First-principles data

Sn$_9$Sb$_6$OSe$_2$ (P31m) | r²SCAN | cell volume per atom: 32.0 Å³/atom
Ta$_2$Ir$_2$Sr$_3$KO$_{12}$ (Pn$\bar{3}$) | r²SCAN | bulk modulus B: 195 GPa
Bi2In13Se21 (R-3) | r²SCAN | shear modulus: 10 GPa | tensile modulus: 24 GPa
AlRu$_2$As (001) surface (P2$_1$) | r²SCAN (remark: may be polar) | surface formation energy: 1.88 J m-2